Computed values

compound  functional  remark  segregation energy from the same defect in bulk RuAl (negative if bound) [eV]
diffusion of the pair of substitutional Cu and a vacancy on Ru sites along the Σ9 (221)[1-10] symmetric tilt grain boundary in CsCl-type RuAl  DFT (r2SCAN)  not checked against measurements  -0.76